[r2SCAN] Y/V co-substituted Pca2₁ ZrO2 (Y on 6.25% of cation sites, V on 6.25% of cation sites), stress-free, Zr28Y2V2O64 SQS supercell, one configuration (remark: not checked against measurements): lattice constant a = 5.334 Å, lattice constant b = 5.079 Å, lattice constant c = 5.108 Å
[LAK on r2SCAN geometries] non-crystalline In–Ga–Zn oxide with [In]:[Ga]:[Zn] = 3:1:2, H atom (of a hydroxyl; nearest O at 0.972 and 2.18 Å; its O has Zn at 1.88 Å (which has 4 O), Zn at 1.97 Å (5 O)) at interstitial H (charge +1; as a hydroxyl; nearest metals Zn at 2.3 Å, Zn at 2.5 Å, Zn at 2.8 Å, Ga at 3.1 Å and Zn at 3.1 Å) (remark: such values missed their lab check, which had only other elements; a learned potential made the glass): quadrupole coupling C_Q of ²H = 0.280 MHz, field-gradient asymmetry η = 0.05